{"compound": "Sn₅PtCa₃", "space_group": "P6̄2m", "method": "r²SCAN", "hyperbolic bandwidth [eV]": 0.00, "mean imaginary dielectric constant ε₂ due to interband transitions at wavelengths of 800 to 2500 nm": 28}